DFT results

According to DFT (PBE), cubic perovskite LaAlO₃ (+4.5% biaxial strain in the (111) plane) has a conduction-band effective mass of 0.63 m0.
At the RPBE level, ScGaAlN₃ in Imm2 shows a conduction-band effective mass of 0.51 m0.
At the GLLB-SC level, ordered Ge₀.₂₅Si₀.₇₅ in P2/m (+0.5% uniaxial strain along [100]) (remark: doubtful) shows a conduction-band effective mass of 0.27 m0.
According to r²SCAN+rVV10, CdSnO₂ in P4mm has a conduction-band effective mass of 0.34 m0.
At the DFT (PBEsol) level, In₂GaAlS₆ in R3 shows a conduction-band effective mass of 0.11 m0.
At the PBE+D3(BJ) level, YAlO₃ in R3m shows a conduction-band effective mass of 0.31 m0.
According to DFT (PBE), Ga₂AlSb₃ in P3m1 has a conduction-band effective mass of 0.02 m0.
At the DFT (PBEsol) level, ordered Ga₀.₅Al₀.₅P in R3m (on the lattice of GaAlAs2) shows a conduction-band effective mass of 0.10 m0.
At the DFT (PBEsol) level, Hf₂ZrTiO₈ in P2 shows a conduction-band effective mass of 0.82 m0.
At the DFT (PBE) level, BaAl₂HfO₆ in P4/mmm (at 6 GPa) shows a conduction-band effective mass of 0.55 m0.
According to optB86b-vdW, ZrSiO₄ in P2₁ (remark: doubtful) has a conduction-band effective mass of 1.54 m0.
At the DFT (PBEsol) level, Sr₂AlTaO₆ in P4/mmm (remark: doubtful) shows a conduction-band effective mass of 0.40 m0.
At the r2SCAN meta-GGA level, LaFe3B4O12 in R32 (+1.5% biaxial strain in the (0001) plane) (remark: not the ground state; doubtful) shows a conduction-band effective mass of 6.77 m0.
According to GFN1-xTB (tight binding), Ge₉Si₅ in R3m (remark: doubtful: the gap is so narrow that the bands may be inverted) has a conduction-band effective mass of 0.33 m0.
At the r2SCAN meta-GGA level, In₄SiGe₃O₁₄ in R3̄m (-2% uniaxial strain along [1-100]) shows a conduction-band effective mass of 0.22 m0.
According to GFN1-xTB (tight binding), ordered WS₁.₇₅Se₀.₂₅ in Pm (+0.5% uniaxial strain along [010]) has a conduction-band effective mass of 0.63 m0.
According to DFT (PBE), SnGeO4 in P21/c has a conduction-band effective mass of 0.18 m0.
According to DFT (PBE), Ti₂Si₃C₅ in P3m1 (+0.8% uniaxial strain along [1-100]) (remark: doubtful) has a conduction-band effective mass of 0.80 m0.
According to SCAN, PbFCl-type PbFBr (on the lattice of PbFCl) has a conduction-band effective mass of 0.40 m0.
According to DFT (PBE), cubic ZrO₂ in Fm3̄m has a conduction-band effective mass of 0.83 m0.
At the PBE+rVV10L level, PbS2O5 in P21/c (on the lattice of PbSe2O5) shows a conduction-band effective mass of 2.31 m0.
According to DFT (PBEsol), SnGeSi₂O₈ in Immm (+2% uniaxial strain along [100]) has a conduction-band effective mass of 0.29 m0.
According to DFT (PBE), HfSnS₃O in Cm (+2.4% uniaxial strain along [010]) has a conduction-band effective mass of 0.39 m0.
According to DFT (PBE), Ba₂CaHf₃O₉ in Amm2 (+2.4% uniaxial strain along [100]) has a conduction-band effective mass of 0.54 m0.